When BAl3P3As [Pmm2] is calculated with r2SCAN meta-GGA, the D_calc is 2.883 g cm⁻³, the average nearest-neighbour interatomic distance is 2.270 angstrom, the unit-cell parameter a is 3.707 angstrom, the unit-cell parameter b is 3.708 angstrom, the lattice parameter c is 10.88 angstrom and the ⟨d⟩ from the B site to its 4 NNs is 2.140 angstrom. We ran r2SCAN meta-GGA on IrNiCu [I4mm] and found that its D_calc is 14.27 g cm⁻³, its average nearest-neighbour interatomic distance is 2.521 angstrom, its unit-cell parameter a is 2.628 angstrom, its lattice parameter c is 10.60 angstrom and its ⟨d⟩ from the Ir site to its 12 NNs is 2.602 angstrom.